DFT results

MACE-MPA-0 (machine-learned potential) predicts that Sn4Ge6S2TeSe7 (Pm) (remark: doubtful: it relaxed to a cell whose proportions differ from the given one's by over 8%) has a mixing energy relative to Sn2Ge3SSe4 and Sn2Ge3STe4 in the R3m structure of -7.223 meV atom⁻¹.